DFT results

We ran r2SCAN+rVV10 on C16H20CoO10 (space group P-1) and found that its site-projected magnetic moment of Co is 2.60 Bohr magnetons.
We ran r2SCAN shifted to the HSE06 gap on alpha-hexacelsian (barium aluminosilicate) and found that its n(0) is 1.56, its ε$_∞$ is 2.43, its refractive index n (λ = 589 nm) is 1.57, its birefringence in the long-wavelength limit is 0.007, its 589 nm birefringence is 0.007 and its V$_d$ is 74. As measured, BaAl2Si2O8 (celsian, C2/c) has a refractive index of 1.59 (at 589 nm, single listed value) and a size of the birefringence of 0.01 (at 589 nm).
We ran r2SCAN+rVV10 on Sr$_3$Rh$_2$Sb$_3$ (space group Cmcm, no. 63) and found that its distance between the nearest rhodium and antimony atoms is 2.63 Å and its distance between the nearest strontium and antimony atoms is 3.26 Å.
When NaRb2SbCl6 (space group Fm-3m) is calculated with r2SCAN+rVV10, the energy separation ΔE to the next valence band is 1.28 eV.
We ran r2SCAN+U shifted to the HSE06 gap on MgTiMo(PO$_4$)$_3$ (space group R3c, no. 161) and found that its n(0) is 1.88, its ε$_∞$ is 3.55, its refractive index n (λ = 589 nm) is 2.02, its birefringence in the long-wavelength limit is 0.099, its 589 nm birefringence is 0.577 and its direct absorption edge (α = 1 μm⁻¹) is 1.45 eV.
When K$_5$AmO$_6$ (space group C2/m, no. 12) is calculated with r2SCAN shifted to the HSE06 gap, the refractive index at 589 nm normal to the ab plane is 2.02, the refractive index for 589 nm light polarised parallel to the b-axis is 2.13 and the refractive index at 589 nm for light polarized along a is 2.16.
When Rb2NdBiS4 (space group P2/m) is calculated with r2SCAN+rVV10, the hole effective mass along a is 0.33 m₀, the m$_h$* along b is 2.4 m₀ and the hole effective mass perpendicular to the ab plane is 4.0 m₀.
We ran r2SCAN+rVV10 on Au$_4$AtCl$_3$ (space group Cmm2, no. 35) and found that its density of states effective mass of holes is 1.0 m₀, its valence-band effective DOS at 300 K is 2.5e+19 per cm³ and its energy separation ΔE to the next valence band is 0.42 eV.
When Na3BiO(OH)4·2H2O (space group P-1) is calculated with r2SCAN+rVV10, the calculated spin-orbit-corrected direct band-gap energy is 4.32 eV.
When CaZrPt (space group P4/nmm, no. 129) is calculated with r²SCAN, the distance between the nearest zirconium and platinum atoms is 2.69 Å and the distance between the nearest calcium and platinum atoms is 3.05 Å.
When CaMgZn$_{10}$ (space group Pmmm, no. 47) is calculated with r²SCAN, the ω$_p$ is 5.81 eV, the Fermi-surface rms average of v$_F$ is 8.88 ×10⁵ m/s, the resistivity–mean free path product (ρλ) is 14.0 ×10⁻¹⁶ Ω m², the smallest principal plasma frequency is 5.27 eV, the largest principal plasma frequency is 6.59 eV and the product of bulk resistivity and mean free path (ρ$_{0λ}$) along the optimal axis is 12.1 ×10⁻¹⁶ Ω m².
When Pd(NH$_3$)$_4$Cl$_2$·4NH$_3$ (space group P2$_1$/c, no. 14) is calculated with r2SCAN+rVV10, the m$_e$* at 7° from the ab-plane normal is 3.5 m₀, the electron effective mass m$_e$* at 7° from a is 21 m₀ and the electron effective mass along b is 48 m₀.